DFT results

## Heusler TiFe2Sn
PW91 results
remark: doubtful
electronic DOS in a window of about ±0.2 eV centered on the Fermi energy: 0.112 states/eV per atom